Computed values

trigonal ordered NbS1.5Se0.5 (P3m1) by PBE+D3(BJ) => energy relative to the P-6m2 ordering with 15% unlike pairs -4.464 meV atom⁻¹